DFT results

Compound, Space group, Case, Method, Remark, Surface formation energy [J/m²]
Ra(NO3)2, Pa-3, (100) surface, r2SCAN+rVV10, -, 0.34
Ni7Pd, Fm-3m, (331) surface, DFT-r2SCAN, -, 2.21
Na3CrO4, P-42m, (221) surface, DFT-r2SCAN, -, 0.65
WTa3RuIn3Bi8O28(010), P1, -, DFT-r2SCAN, may be polar, 0.86
AlLaCaGeTe2(0001), R-3m, -, r2SCAN+rVV10, -, 0.14
CuLuSe2(01-13), P3m1, -, DFT-r2SCAN, -, 0.47
Ta7C8(100), Fm-3m, -, DFT-r2SCAN, -, 1.64
IrRuSbTeS2(010), P2_1, -, r2SCAN+rVV10, may be polar, 1.39
InZr4C2(10-10), P6_3/mmc, -, DFT-r2SCAN, -, 1.96
Bi2Se3(0001), P-3c1, -, r2SCAN+rVV10, -, 0.11
Sn3Ca9Li2O4(100), Cmmm, -, r2SCAN+rVV10, -, 1.08
TlHf2S4, Pnma, (100) surface, DFT-r2SCAN, -, 0.31
RuW2N(10-11), P6_3/mmc, -, DFT-r2SCAN, -, 2.46
TlIrSrH6(111), F-43m, -, DFT-r2SCAN, -, 0.28
PtP4F12(100), I-43m, -, r2SCAN+rVV10, -, 0.12
Hf3Pt3CuInSn2, Imm2, (332) surface, DFT-r2SCAN, -, 1.86
Ru4SnGe2Si, P1, (02-1) surface, DFT-r2SCAN, -, 1.71
rhombohedral BaTiO3, R3m, (21-31) surface, DFT-r2SCAN, -, 1.15
HgBiO2Cl(101), P2_1/m, -, r2SCAN+D4, -, 0.42
Ti2ThO6(2-1-12), P-31m, -, DFT-r2SCAN, -, 1.10
H4O10USe2(10-1), P2_1/c, -, r2SCAN+D4, perhaps lowered by a distortion, 0.29
SnPd6Y(111), Fm-3m, -, DFT-r2SCAN, -, 1.32
HfSr3O5(001), P4/mbm, -, r2SCAN+rVV10, -, 0.89
Mo8RuS15(001), Cm, -, r2SCAN+rVV10, -, 0.22
AlRu4TiScSi(113), P4/mmm, -, DFT-r2SCAN, -, 2.26
Nb14GaLi13O28(11-20), P-3, -, DFT-r2SCAN, -, 1.66
SnHfLu2S6(010), Pmc2_1, -, r2SCAN+rVV10, -, 0.24
Zn7Ge(SH)8Cl8, P1, (011) surface, DFT-r2SCAN, -, 0.18
K2MgGe, Cmcm, (110) surface, DFT-r2SCAN, -, 0.32
AlBeB3O7(100), C222_1, -, DFT-r2SCAN, -, 1.26
Cd21NiSe22, P-1, "(110) surface, no spin", DFT-r2SCAN, perhaps lowered by a distortion, 0.45
low-temperature GeS2(100), Fdd2, -, r2SCAN+rVV10, -, 0.46